Calculated properties

compound	symmetry	case	functional	remark	result
tungsten	#229	Rh substituting for W at the unstable stacking fault for 1/2[11-1] slip on (112)	PBEsol on r2SCAN geometries	not checked against measurements	segregation energy (on the site nearest the fault plane, negative if bound) -1.224 eV
isolated neutral Ne–Pt atom pair	-	lowest electronic state found, relative to the separated-atom limit	scalar-relativistic ωB97M-V	not checked against measurements	interaction energy (0.25 Å apart) 7473.3 eV; interaction energy (0.3 Å apart) 4779.1 eV; interaction energy (0.35 Å apart) 3198.6 eV; interaction energy (0.4 Å apart) 2229.4 eV; interaction energy (0.45 Å apart) 1597.7 eV; interaction energy (0.5 Å apart) 1162.4 eV
pristine Ru(0001)	-	Cl atom (in Cl2Si; bonded to Si, and to Ru of the surface) of reacted SiH2Cl2 (split into Cl2Si (on Ru) and 2 × H (on Ru)), coverage 0.99 × 10¹⁴ cm⁻²	RPBE ΔSCF on r2SCAN+rVV10 geometries	its lab check passed, but had no case like this; other products may be lower	core-level Cl 2p3/2 binding energy (from the Fermi level, calibrated to one measured line) 198.88 eV
dissociative electron capture by gaseous SiFBrI to give SiBrI⁻ and atomic fluorine	-	-	PBE0-D3(BJ)//ωB97X-D3(BJ)	not checked against measurements	thermochemical threshold energy at 0 K 2.95 eV
amorphous Al2O3 with a surface OH density of 7.2 nm⁻²	-	N atom (bonded to 2 C and Si, and to Al of the surface) of intact adsorbed SiMe2(NMe2)2, coverage 0.90 × 10¹⁴ cm⁻²	r2SCAN ΔSCF on r2SCAN+rVV10 geometries	its lab check passed, but had no case like this; one small patch, and a learned potential made the glass; the surface is metastable, as it has a lower form	core-level N 1s binding energy (from the vacuum level of the adsorbate-free surface, calibrated to one measured line) 405.06 eV
gas-phase dissociative ionization e⁻ + MgH(OMe) → Mg(OMe)⁺ + H + 2 e⁻	-	-	PBE0-D3(BJ)//ωB97X-D3(BJ)	not checked against measurements	thermochemical threshold energy at 0 K 10.28 eV
rhodium	#225	substitutional Si on the Rh site at the 1/2⟨110⟩ 60° dislocation, slip vector 1/2⟨110⟩ on (111), line sense along ⟨110⟩, one defect per 8.0 Å of dislocation length	DFT-PBEsol	the same calculation in r2SCAN missed its lab check in other metals	binding energy to the dislocation (positive if they attract) 0.60 eV
Pmmn Cu3Al(100) with 16.3 O atoms per nm², deposited at random and annealed	-	mean of 2 samples, 92 Å² surface cell, with the a axis shorter than b	DFT (r2SCAN)	-	mean Al-O bond length between added atoms and the substrate 1.79 Å; mean Cu-O bond length between added atoms and the substrate 1.95 Å